Computed values

decomposition of adsorbed Al(N(CH3)2)2F to adsorbed Al(N(CH3)2)F and adsorbed N(CH3)2 on the Al-terminated (110) surface of γ-TiAl; rev-vdW-DF2 (remark: this method missed its lab check); activation energy from the adsorbed reactant 0.97 eV; transition-state level on the energy profile, with the gas-phase reactant as zero -1.95 eV
Si(GeH3)2(OH)-GeH3 in an aqueous medium, dash indicates the target bond, before onset of attack; B3LYP-D4/C-PCM; internuclear distance of the scissile Si–Ge bond to the leaving group 2.399 Å
protonolysis reaction BCl3(g) + HN(CH3)2(g) → BCl2N(CH3)2(g) + HCl(g); transition-state theory with Eckart tunneling on ωB97M-V//ωB97X-D3(BJ) (remark: this method missed its lab check on rates; overstated, as the saddle lies below the reactants); base-10 logarithm of the limiting high-pressure rate constant k∞ in cm³ molecule⁻¹ s⁻¹ at 100 °C -13.8; base-10 logarithm of the limiting high-pressure rate constant k∞ in cm³ molecule⁻¹ s⁻¹ at 200 °C -13.9; base-10 logarithm of the limiting high-pressure rate constant k∞ in cm³ molecule⁻¹ s⁻¹ at 300 °C -14.0; base-10 logarithm of the limiting high-pressure rate constant k∞ in cm³ molecule⁻¹ s⁻¹ at 400 °C -14.0
gas-phase dissociation i-C3F7OCH3⁺ → i-C3F7⁺ + OCH3, parent molecule: heptafluoroisopropyl methyl ether; ωB97M-V//ωB97X-D3(BJ) (remark: not checked against measurements); energy change on dissociation at 0 K 2.96 eV
bare CoSi2(111) slab whose topmost trilayer is Si–Co–Si, O atom (in C5MoO5; bonded to C; one of 5 alike) of reacted Mo(CO)6 (split into C5MoO5 (on Co and Si) and CO (on Co)), surface coverage 0.91 nm⁻²; r2SCAN ΔSCF on r2SCAN+rVV10 geometries (remark: not checked against measurements; other products may be lower); initial-state part of the O 1s shift (relative to O bonded to C in gaseous hexacarbonylmolybdenum, after adding the adsorbate-free surface's work function) 0.12 eV
gaseous ReO2Cl2, name: dichlorodioxorhenium; ωB97X-D3(BJ); energy of zero-point vibrations 0.249 eV; lowest harmonic frequency 129 cm⁻¹; highest vibrational frequency in the harmonic approximation 1096 cm⁻¹
Y5Ge3C (P6_3/mcm), DFT-r2SCAN optimised crystal structure; r2SCAN + spin-orbit coupling; ⟨vF⟩ 2.25 ×10⁵ m/s
adsorbed Sc(CH3NCH2)(N(CH3)2)2 on Al3Sc(111) (Al/Sc termination); optB88-vdW//rev-vdW-DF2 (remark: the same calculation in rev-vdW-DF2 missed its lab check); E_f (vs. Sc(s), CH4(g), NH3(g), H2(g)) 2.10 eV
the reaction RuCl2(CO)3* + BH2* → RuCl(CO)3* + BH2Cl* on Ru(0001); rev-vdW-DF2 (remark: this method puts whole depositions too far uphill); reaction energy at infinite separation of the adsorbed species -0.44 eV
tetragonal SrTiO3 (I4/mcm), Cu on Ti's site, charge -2, spin 1/2, about C1 symmetry, nucleus: Ti with 6 O at 1.80 to 2.06 Å, 3.86 Å from the atom with the most spin; DFT-HSE06 (remark: some of the distortion may be the host's own); atomic spin population (Voronoi partitioning) 0.004 electrons; l = 0 projected spin population in the atom's PAW sphere 0.001 electrons; site-projected net spin of p character (PAW sphere) 0.001 electrons; Nd↑ − Nd↓ in the atom's PAW sphere 0.004 electrons
pristine TiN(100) against an amorphous Al2O3 surface carrying 7.2 OH groups per nm², initial uptake of bis(tert-butylimido)bis(dimethylamido)molybdenum after the inhibitor 3-hexyne (100 Pa; a full layer wherever it stays), 10 Pa precursor partial pressure; transition-state theory on rev-vdW-DF2//r2SCAN+rVV10 (no better than guessing on published processes) (remark: this method missed its lab check on sticking probabilities; first steps on ideal surfaces, not a film's selectivity; one patch of a glass that a learned potential made; the slab has a lower form; this approach missed its lab check on selectivity; uptake on TiN(100) is rough); decades of uptake selectivity, TiN(100) over Al2O3, at 150 °C 0.2
a free-standing (001) film of 2 cation layers cut from polar orthorhombic (Pca21) HfO2, polar axis c, with 1 × (F⁻ added on the positive face and O replaced by F on the negative face) per 26 Å² cell, faces named by its polarization as cut; r2SCAN+rVV10 (remark: not checked against measurements; the film left that phase as it relaxed, and what it became depends on the search); surface excess energy per unit area, averaged over the top and bottom surfaces and referenced to the crystal and free HF and H2O at 0 K 1.140 J/m²; E − E_ref (ref.: bulk monoclinic P21/c with isolated HF and H2O at 0 K) 976.9 meV per cation; E_vac(P+ face) − E_vac(P− face) 0.99 eV
amorphous Al2O3 with 7.2 OH per nm², reaction [C2H5O]* + Ru(EtCp)2 → EtCp* + [C2H5O]Ru(EtCp) (Ru(EtCp)2 = bis(ethylcyclopentadienyl)ruthenium) at a full inhibitor layer of ethanol (bound by EtOH + OH* → C2H5O* + H2O; 5.4 per nm²), less one molecule per cell,, 1.11 nm² cell, gas at 10 Pa; transition-state theory on HSE06-D3(BJ)//r2SCAN+rVV10 (remark: not checked against measurements; a higher saddle may lie on the way; from a constrained structure, not a true saddle; one patch of a glass that a learned potential made; the products lie above the transition state; the slab has a lower form; with estimated vibrations); log10[k(250 °C)/s⁻¹] for the adsorbed precursor state reacting -31.7
a-SiO2 surface, OH coverage 4.1 nm⁻², reaction O-H* + Si(nPr)Cl3 → O-SiCl3* + C3H8 (first ligand exchange), surface cell area 1.45 nm²; ωB97M-V//r2SCAN+rVV10 with a CCSD(T) cluster correction (remark: not checked against measurements; one patch of a glass that a learned potential made); ΔE_ads before reaction (negative if bound) -0.86 eV; reaction energy with both reactants and products at infinite separation -1.48 eV; reaction energy excluding product desorption (separated reactants to adsorbed products) -1.81 eV; energy of desorption of the gaseous product 0.33 eV
amorphous indium gallium zinc oxide with an atomic ratio of In:Ga:Zn = 1:1:4, Zn atom (bonded to 4 O; 3.95 Å from the defect) at an O vacancy holding one H (charge +1; as H on metal; the missing O was bonded to 1 In, 1 Ga and 1 Zn; nearest metals In at 1.8 Å, Zn at 2.5 Å, Ga at 2.6 Å, In at 3.2 Å and Zn at 3.4 Å); LAK on r2SCAN geometries (remark: such values missed their lab check; a learned potential made the glass); QCC C_Q for Zn-67 11.6 MHz
a single Cu adatom on Cu(100) with Au in a quarter of its top layer; RPBE (remark: the same calculation in r2SCAN+rVV10 missed its lab check on metal adatoms; the added element's arrangement is assumed); adatom adsorption energy E_ads (gas-phase atom as zero, negative if bound) -2.385 eV